Computed values

We ran DFT (PBE) on LiMg$_{2}$AlS$_{4}$ in Pmn2$_{1}$ and found that its energy of formation is -1.37 eV per atom. When InTaS$_{3}$I in P2$_{1}$ is calculated with r2SCAN+rVV10, the volume is 27.4 Å³ per atom.